Calculated properties

| Formula | Space group | Functional | Bulk elastic modulus [GPa] |
|---|---|---|---|
| VSiF₆ | R3̄ | r2SCAN+U | 34 |
| MgRh2In2 | Imma | r2SCAN meta-GGA | 101 |
| KRh₂P₂ | I4/mmm | r2SCAN meta-GGA | 60 |
| TaRu₆Ga₅ | Cmmm | r2SCAN meta-GGA | 238 |
| Nb₂(PO₄)₃ | C2/c | r2SCAN meta-GGA | 84 |
| PaMnH₆ | R3̄m | r2SCAN meta-GGA | 127 |
| Pt₂SnGe₂ | C2/m | r2SCAN meta-GGA | 124 |
| CaNi₂(PO₄)₂ | R3̄ | r2SCAN+U | 92 |
| KUO₂(NO₃)₃ | C2/c | r2SCAN meta-GGA | 14 |
| honeycomb layered Na₃Co₂SbO₆ | - | r2SCAN+U | 113 |
| ZrCu₆Al₆ | Immm | r2SCAN meta-GGA | 136 |
| Sc₄Ru₂RhIn | R3̄m | r2SCAN meta-GGA | 128 |
| NiSbO2 | C2221 | r2SCAN+U | 74 |
| Mg₅ZnO₆ | C2/m | r2SCAN meta-GGA | 171 |
| Tl₂HgGeTe₄ | I4̄2m | r2SCAN+rVV10 | 28 |
| C4H14O6P2Sn | P21/c | r2SCAN+rVV10 | 13 |